DFT results

Calculations on an O atom (bonded to 1 In and 3 Zn; 2.81 Å from the defect) at interstitial H (charge +1; as a hydroxyl; nearest metals Zn at 2.4 Å, Zn at 2.5 Å, Zn at 2.6 Å, In at 2.7 Å and Zn at 3.0 Å) in amorphous In-Zn oxide (In:Zn = 1:2) with DFT (r2SCAN) (remark: not checked against measurements; a learned potential made the glass; without the cell's charged background, about 0.2 eV higher per unit of positive charge; with the core hole its sign may differ) yield an initial-state O 1s binding-energy shift (relative to its element's mean in the defect-free film) of -0.17 eV and an initial-state O 1s binding-energy shift (relative to the same atom without the defect) of -0.10 eV.
With RPBE, we obtain for a single Sb atom adsorbed at an A-type, square-microfaceted step of Ag(111) (remark: the same calculation in r2SCAN+rVV10 missed its lab check on barriers) a hopping barrier on the upper terrace of 0.064 eV, a hopping barrier along the step's foot of 0.369 eV, a barrier for descending the step by a hop, from its upper edge of 0.602 eV, a Ehrlich-Schwoebel barrier by a hop (descent saddle less terrace saddle) of 0.421 eV, a barrier for descending the step by exchange, from its upper edge of 0.050 eV and a Ehrlich-Schwoebel barrier by exchange (descent saddle less terrace saddle) of -0.131 eV.
With transition-state theory on RPBE//r²SCAN+rVV10, we obtain for the ligand transfer F* + SiCl3(CH3) → Cl* + SiFCl2(CH3), which hands Cl to a top Hf atom (originally bonded to 5 F and 1 O) on amorphous HfO2 with 6.7 F/nm² (1.19 nm² cell) (remark: r2SCAN+rVV10 missed its lab check on barriers; one patch of a glass that a learned potential made; the barrier may be largely the molecule's release from another site; the surface is metastable, as it has a lower form) a log10 of the rate of crossing the barrier in s⁻¹ (from the gas at 1 Torr, per free site, 150 °C) of -13.6, a log10 of the rate of crossing the barrier in s⁻¹ (from the gas at 1 Torr, per free site, 250 °C) of -11.0 and a log10 of the rate of crossing the barrier in s⁻¹ (from the gas at 1 Torr, per free site, 350 °C) of -9.2.
With DFT (r2SCAN), we obtain for an O atom (bonded to 3 In and 1 Zn; 3.71 Å from the defect) at an O vacancy (charge +2; the missing O was bonded to 4 In; nearest metals In at 2.2 Å, In at 2.5 Å, In at 2.6 Å, In at 2.7 Å and In at 3.1 Å) in amorphous multicomponent oxide with In, Ga and Zn cations in a mole ratio of 3:1:1 (remark: such values missed their lab check; a learned potential made the glass) a quadrupole coupling C_Q of ¹⁷O of -2.23 MHz and a field-gradient asymmetry η of 0.23.
Calculations on an ordered alloy with P substituting for 1 of 8 As atoms in GaAs (space group F-43m, cubic) (neutral Ga8As7P cell of symmetry F-43m, in shear on (111) along [11-2], other stresses relaxed) with DFT (r2SCAN) yield a distance between the Ga-As neighbours that the load stretches most (at 38.5% shear strain) of 2.586 Å, a distance between the Ga-As neighbours that the load stretches most (at 42% shear strain) of 2.606 Å, a distance between the Ga-As neighbours that the load stretches most (at 45.5% shear strain) of 2.624 Å and a distance between the Ga-As neighbours that the load stretches most (at 49% shear strain) of 2.631 Å.
Calculations on Pd diffusion by exchange with a vacancy in MoC (space group P-6m2, hexagonal) (on Mo's site, paired with a vacancy of Mo, rich limits set by the pure elements or spontaneous vacancies, ignoring other compounds) with DFT (r2SCAN) (remark: this method missed its lab check; diffusion in real samples may be far faster) yield an activation energy of diffusion with equilibrium vacancies (Mo-rich) of 8.37 eV and an activation energy of diffusion with equilibrium vacancies (C-rich) of 7.95 eV.
Calculations on a surface O atom (bonded to 3 La, and to Ru of the adsorbate; 0.1 Å above the adsorbate-free surface's top heavy atom) beside intact adsorbed RuO4 on clean (0001) surface of hexagonal La2O3 (coverage 0.83 per nm²) with r²SCAN ΔSCF on r²SCAN+rVV10 geometries (remark: its lab check passed, but had no case like this; a little less sure, as it converged slowly) yield a core-level O 1s binding energy (from the vacuum level of the adsorbate-free surface, calibrated to one measured line) of 533.32 eV.
With r²SCAN with semicore states, we obtain for an O atom (bonded to 4 In at 2.13 to 2.34 Å) in amorphous In-Zn oxide (In:Zn = 1:1) (defect-free, quenched sample 6) (remark: such values missed their lab check; a learned potential made the glass) a quadrupole coupling C_Q of ¹⁷O of -2.84 MHz.
Calculations on an In atom (neighbours O at 2.07, 2.19, 2.21, 2.24 and 2.31 Å; H at 1.80 Å; nearest metal Ga at 3.07 Å; 1.8 Å from the defect) at interstitial H (charge -1; as H on metal; nearest metals In at 1.8 Å, In at 1.9 Å, In at 2.9 Å, In at 3.2 Å and In at 3.3 Å) in amorphous ternary oxide containing indium and gallium in a mole ratio of 3 to 1 with DFT (r2SCAN) (remark: such values missed their lab check, which had only other elements; a learned potential made the glass; usually not the lowest form at this charge) yield a quadrupole coupling C_Q of ¹¹⁵In of 169 MHz and a field-gradient asymmetry η of 0.45.
With DFT (r2SCAN), we obtain for N on O's site near the interface of amorphous Al2O3 on amorphous InGaZnO4 (1.8 Å into the amorphous InGaZnO4 from interface 2, at a site bonded to 2 In + 2 Zn) (remark: one site in one model; includes a wider rearrangement of the stack; not converged with the cell's size; an unsure charge correction; the same calculation in HSE06 missed its lab check) an effective correlation energy U (charge +4) of 0.66 eV, an effective correlation energy U (charge +3) of 0.41 eV and an effective correlation energy U (charge +2) of -1.51 eV.
With r²SCAN+rVV10, we obtain for one triplet O2 molecule in glassy Nb2O5 (at one cell's bottleneck, in a ring of 5 Nb and 5 O atoms, centred 2.16 Å from the nearest atom of the undisturbed glass, closest contact O to O 2.47 Å) (remark: not checked against measurements; a learned potential made the glass; the search can miss sites where the gas takes an electron or reacts) a barrier to permeation (highest point of the easiest path through the glass, relative to the free gas) of 1.29 eV, a barrier to diffusion (highest point of the easiest path through the glass, relative to the lowest site) of 1.45 eV and a zero-point correction to the barrier to permeation of 0.06 eV.
Calculations on the aqueous cleavage of the Si-O bond of Si(OH)3-OGa(OH)2(H2O) (a cluster model of a silicate of Ga) by HF (3 further explicit waters, etchant at 1 mol/L, an alternative to the lowest path found, associative path) with ωB97M-V/C-PCM//B3LYP-D4 (remark: this method missed its lab check; the metal has fewer neighbors than in many solids, so may react far more easily than its film; the metal may hold too few waters; forms with a further bridge, which can be much lower, were left out) yield a Gibbs energy barrier at 25 °C (largest rise from the reactants or any minimum reached first) of 66.8 kJ/mol.
Calculations on the elementary step Al(C2H5)3Cl(ads) + Cu(ads) → Al(C2H5)2Cl(ads) + Cu(C2H5)(ads) on η2-CuAl(001) (Al/Cu termination, axes b < c < a) with optB88-vdW//rev-vdW-DF2 (remark: this method puts whole depositions too far uphill) yield a reaction energy (each species adsorbed separately) of -0.64 eV.
With DFT (r2SCAN), we obtain for O interstitial near the amorphous Al2O3/amorphous InGa3Zn2O8 interface (6.9 Å into the amorphous InGa3Zn2O8 from interface 2, bonded to 2 O at charge +2, bonded to 1 Ga + 2 In at charge -2) (remark: one site in one model; includes a wider rearrangement of the stack; the defect moves or rebonds away from this site; not converged with the cell's size; its depth differs with its charge; the same calculation in HSE06 missed its lab check) an effective correlation energy U (charge 0) of -0.01 eV and an effective correlation energy U (charge -1) of -0.09 eV.
With LAK on r²SCAN geometries, we obtain for an O atom (bonded to 3 Ga; to 1 In and 3 Ga without the defect; 3.83 Å from the defect) at interstitial H (charge -1; as a hydroxyl; nearest metals Ga at 2.5 Å, In at 2.7 Å, Ga at 3.1 Å, In at 3.2 Å and Ga at 3.2 Å) in amorphous ternary oxide containing indium and gallium in a mole ratio of 1 to 2 (remark: such values missed their lab check; a learned potential made the glass; the structure isn't a minimum in HSE06; metals trap two of the electrons, and in HSE06 such forms are almost never as stable as charge +1; includes a lasting rearrangement of the glass) a quadrupole coupling C_Q of ¹⁷O of 3.47 MHz.
Calculations on interstitial H near the interface of Al2O3 on cation-terminated In0.5Ga0.5As(001) (7.3 Å into the In0.5Ga0.5As from interface 1, the upper cation-terminated (001) face of In0.5Ga0.5As against Al2O3, bonded to 1 As at charge +1, bonded to 1 Ga at charge -1) with TASK (remark: one site in one model; the same calculation in HSE06 missed its lab check) yield an effective correlation energy U (charge 0) of -0.77 eV.
Calculations on Si3H8* + Br* → SiH3SiH2SiH2* + HBr* on Si-terminated tetragonal MoSi2(112) at a precoverage of 6.5 Br/nm² (1.24 nm² cell) with harmonic transition-state theory on RPBE//rev-vdW-DF2 (remark: the surface itself rearranges; the layer has a lower arrangement that the search missed; the barrier may be too high, as the path starts above the reactants' lowest state; the layer rearranges into a higher form than its reference, and a lower one may exist) yield a log10 of the forward rate constant in s⁻¹ (200 °C, per site at unit coverages) of -19.4, a log10 of the forward rate constant in s⁻¹ (300 °C, per site at unit coverages) of -13.9 and a log10 of the forward rate constant in s⁻¹ (400 °C, per site at unit coverages) of -10.1.
With DFT (r2SCAN), we obtain for Sc-doped Σ13 (431)[-111] symmetric tilt grain boundary in bcc Mo (substituting on the most compressed Mo site, one solute atom per 1.01 nm²) (remark: this method missed its lab check) a segregation energy from a substitutional site in bulk Mo (negative if bound) of 0.54 eV.
With DFT (r2SCAN), we obtain for interstitial Mn in a-SiCN:H with 39 at.% H (charge 0, mean over cells) (remark: the glass is a bond-switching model) a Bader charge of Mn (at the start of migration) of 1.14 e, a net spin moment (at the start of migration) of 5 μB, a distance from Mn to its nearest atom (at the start of migration) of 1.87 Å and a strain energy of the glass (at the start of migration) of 4.31 eV.
With hybrid DFT (HSE06), we obtain for the Pd_Ga defect in monoclinic Ga2O3 (charge -1, spin 1, on the Ga site with 6 O at a mean 2.00 Å, about Cs symmetry, nucleus: Ga with 4 O at 1.79 to 1.87 Å, 3.4 Å from the atom with the most spin, mean of 2 alike) (remark: the isotropic part lacks core polarization) a principal ⁶⁹Ga hyperfine value (smallest in size) of 8.04 MHz, a principal ⁶⁹Ga hyperfine value (middle in size) of 8.88 MHz and a principal ⁶⁹Ga hyperfine value (largest in size) of 11.5 MHz.
With DD-PBE0 on HSE06 geometries, we obtain for the Au_Si–Bi_Si complex in Si-I (charge +1, spin 3/2, about C3v symmetry, nucleus: Au with 3 Si at 2.41 Å and 1 Bi at 2.75 Å, part of the defect and with the most spin) (remark: transition-metal guests' couplings missed their lab check; the ground state is unsure; the orbital term is left out, and may be large) an isotropic ¹⁹⁷Au hyperfine coupling a of 16.9 MHz and an axial ¹⁹⁷Au hyperfine coupling b (A∥ = a + 2b) of -4.22 MHz.
With r²SCAN ΔSCF, we obtain for an O atom (of a hydroxyl; neighbours Ga at 1.88 Å (which has 5 O), Ga at 2.07 Å (5 O); H at 0.989 Å; 0.99 Å from the defect) at interstitial H (charge -1; as a hydroxyl; nearest metals Ga at 2.3 Å, Ga at 2.6 Å, Ga at 2.7 Å, Zn at 3.0 Å and Ga at 3.2 Å) in amorphous ternary oxide containing gallium and zinc in a mole ratio of 5 to 1 (remark: a learned potential made the glass; metals trap two of the electrons; includes a lasting rearrangement of the glass; without the cell's charged background, about 0.2 eV higher per unit of positive charge) a core-level O 1s binding-energy shift (relative to its element's mean in the defect-free film) of 0.58 eV.
With LAK on r²SCAN geometries, we obtain for an O atom (bonded to 3 In; 3.58 Å from the defect) at interstitial H (charge -1; as a hydroxyl; nearest metals Ga at 2.4 Å, In at 2.5 Å, In at 2.7 Å, In at 2.9 Å and In at 3.0 Å) in amorphous In-Ga oxide (In:Ga = 2:1) (remark: such values missed their lab check; a learned potential made the glass; the structure isn't a minimum in HSE06; it may ionize in a larger cell; metals trap two of the electrons, and in HSE06 such forms are almost never as stable as charge +1) a quadrupole coupling C_Q of ¹⁷O of 2.80 MHz.
Calculations on the aqueous-phase H3PO4 attack that cleaves the Ti–O bond of the Ti-silicate model cluster TiF3-OSi(OH)3 (3 further explicit waters, etchant at 1 mol/L, a path on which the metal first binds the new group) with ωB97M-V/C-PCM//B3LYP-D4 (remark: this method missed its lab check; the change with temperature is unreliable; the metal has fewer neighbors than in many solids, so may react far more easily than its film; the metal may hold too few waters; ωB97M-V's barriers on metals are below measured ones; forms with a further bridge, which can be much lower, were left out) yield a log10 of the Eyring rate per bond in s⁻¹ (80 °C, 1 mol/L of etchant) of 4.2 and a log10 of the Eyring rate per bond in s⁻¹ (160 °C, 1 mol/L of etchant) of 5.7.
With DFT (r2SCAN), we obtain for the Cl_N defect in wurtzite AlN (space group P63mc, hexagonal) (net spin 0 μB at charge 0 and 1 μB at charge -1) (remark: such values missed their lab check) an emission width at 0 K (hole capture at charge -1) of 0.53 eV.
Calculations on an O atom (bonded to 2 In and 2 Zn; 2.84 Å from the defect) at an O vacancy (charge 0; the missing O was bonded to 2 In and 2 Zn; nearest metals In at 1.2 Å, Zn at 2.0 Å, In at 2.5 Å, Zn at 2.7 Å and Zn at 3.6 Å) in amorphous ternary oxide containing indium and zinc in a mole ratio of 1 to 5 with DFT (r2SCAN) (remark: such values missed their lab check; a learned potential made the glass) yield a quadrupole coupling C_Q of ¹⁷O of -3.26 MHz and a field-gradient asymmetry η of 0.23.
With hybrid DFT (HSE06), we obtain for the C_N–Va_N complex in zinc-blende BN (charge -1, spin 1/2, about Cs symmetry, nucleus: N with 4 B at 1.53 to 1.58 Å, 4.01 Å from the atom with the most spin, mean of 2 alike) a net p spin on the atom (in its PAW sphere) of 0.009 electrons.
Calculations on the reaction In-O + HBr → In-Br + H-O of one molecule with one In-O bond in amorphous In2O3 (at one 2.23 Å bond picked as typical, with the attacked In bonded to 6 O, and the leaving O to 4 In at angles of 101°, 103° and 114° to the bond) with PBE0-D3(BJ) on r²SCAN+rVV10 geometries (remark: a learned potential made the glass) yield a calculated gap of the cell at Γ (before the molecule comes) of 2.91 eV.
Calculations on an N vacancy plus F close to the interface between SiO2 and a polar face of GaN (1.3 Å into the GaN from interface 1, the Ga face, (0001), of GaN against SiO2) with HISS (remark: one site in one model; the defect moves or rebonds away from this site; includes a wider rearrangement of the stack; its rebonding leaves an atom further out short of a bond; not checked against measurements) yield a binding energy (positive if bound) relative to a free F atom (charge +2 before and after) of 4.54 eV.
Calculations on an S atom (bonded to 2 H, and to 2 W of the surface) of intact adsorbed H2S on bare (110)-oriented tungsten surface (coverage 0.88 per nm²) with PBEsol ΔSCF on r²SCAN+rVV10 geometries (remark: not checked against measurements; at best metastable, as a reacted form is lower) yield a core-level S 2p3/2 binding-energy shift (relative to S bonded to 2 H in gaseous H2S, after adding the adsorbate-free surface's work function) of -1.03 eV.
Calculations on perovskite BaTiO3 with 1 K at Ba sites and 1 Ta at Ti sites among 8 formula units (one quasi-random cell, stress-free, space group Cm) with r²SCAN+rVV10 (remark: not checked against measurements) yield a mean bond length of Ba of 2.827 Å, a shortest bond of Ba of 2.739 Å, an effective coordination number of Ba of 11.9, a largest displacement of Ba from its ideal site of 0.13 Å, a mean bond length of K of 2.845 Å and a shortest bond of K of 2.758 Å.
Calculations on Ti substituting for Al at the coincidence interface of Al-terminated θ-CuAl2(001) with two sheets of graphene (one solute atom per 1.08 nm², matched at 3:20 surface cells, rotated by 15°, graphene strained by 3.5% and -0.4%) with r²SCAN+rVV10 (remark: not checked against measurements; an idealized interface, with no sites tried inside the graphene) yield a segregation energy from a substitutional site in bulk CuAl2 (negative if bound) (most stable site) of 0.10 eV.